Simulation summary

[revPBE+D3(BJ)] HgCdSeTe (space group P3m1): energy of formation = -0.22 eV/atom
[PBE+U] VAuRb2F8 (space group Immm): energy of formation = -2.52 eV/atom
[r²SCAN+rVV10] Mo4S3Se4Te (space group Cm) (remark: doubtful: it includes the strain energy of another functional's geometry): energy of formation = -0.79 eV/atom
[PW91] TiZrHfO6 (space group P3m1): energy of formation = -3.29 eV/atom
[PBE] Ru3Ir (space group Pmm2): energy of formation = -0.05 eV/atom
[MACE-MPA-0 (machine-learned potential)] GaInPdLa (space group Cmmm): energy of formation = -0.72 eV/atom
[PBEsol] alpha-nickel sulphide: energy of formation = -0.39 eV/atom; vs lab value: formation enthalpy -92.8 kJ/mol, or -0.481 eV/atom (NiAs type, 298 K)
[LDA] Ta4Nb2N3 (space group C2/m) (remark: doubtful: it includes the strain energy of another functional's geometry): energy of formation = -1.22 eV/atom
[PBEsol] ordered Sn0.75Si0.25C (space group P-43m): energy of formation = 0.56 eV/atom
[PBEsol] Pb2MgS3 (space group Pmn2_1): energy of formation = -0.80 eV/atom
[MACE-MPA-0 (machine-learned potential)] InGa2PBi2 (space group I-4m2) (remark: doubtful: it relaxed to a cell whose proportions differ from the given one's by over 8%): energy of formation = -0.04 eV/atom
[LDA] Al6Cu4CoRu (space group P2/m): energy of formation = -0.22 eV/atom